Q: What does r2SCAN with HSE06 band edges give for Na on Sb's site in Na3SbO3 (I-43m) (remark: further charges may be stable)?
A: The unpaired electrons (charge 0) is 2, the unpaired electrons (charge -1) is 1 and the unpaired electrons (charge -2) is 0.00.